## TlInBi$_2$ (space group P4/mmm, no. 123)
PBEsol results
remark: doubtful
average v$_F$: 6.119 10⁵ m/s

## MnFe$_2$Co (space group Cmmm, no. 65), (100)-plane biaxial strain: +3%
PET-OMat-S (machine-learned potential) results
strain energy: 13.92 meV per atom
mean in-plane normal stress in the tension-positive convention: 6.504 GPa

## Hf3Nb3Si2 (space group R32)
r2SCAN results
computed E$_g$: 0.00 eV

## CoPtCuNi (space group P4mm, no. 99)
SCAN results
magnetic moment per atom: 0.69 μB/atom